formula & space group & system & method & result & measured \\
\hline
CuAu-ordered Ga0.5Al0.5N & - & - & DFT-PBEsol & relative energy vs. the R3m polymorph -2.82 meV atom⁻¹ & - \\
SiC (silicon carbide) & P-6m2 & relaxed from P-6m2 & GFN1-xTB (tight binding) & compression modulus 79 GPa & SiC (phase not stated): bulk modulus 226.5 GPa (ceramic, hot-pressed with AlN sintering aid, ultrasonic) \\